DFT results

Co3 Mn4 (space group R-3), Mg_Mn (next to 6 Co and 2 Mn), 1 of 16 replaced by PBEsol (remark: doubtful) => near-Fermi-level density of states (DOS, window half-width ≈ 0.4 eV) 0.782 states/eV per atom, spin polarization around the Fermi energy 60.16 %, net spin magnetisation per cell 46.84 μB, largest single-site spin moment (m_max) 2.695 μB
Ni1 Ru6 Ta5 (space group Immm) by HSE06 => near-Fermi-level density of states (DOS, window half-width ≈ 0.4 eV) 0.420 states/eV per atom